Computed values

Ge8S3Te5 in Pm, monoclinic, neutral germanium antisite on the sulfur site (Ge_S) (site 1 of 3), simulation box of 32 atoms by GGA-PBEsol => average outward movement of the atoms coordinating the defect site 0.010 Å, largest atomic shift in the host crystal 0.221 Å
MgZn3S2Se2 in R3m, rhombohedral, neutral magnesium antisite on the zinc site (Mg_Zn) (next to 4 S), simulation box of 32 atoms by r²SCAN => average outward movement of the atoms coordinating the defect site 0.069 Å, largest atomic shift in the host crystal 0.074 Å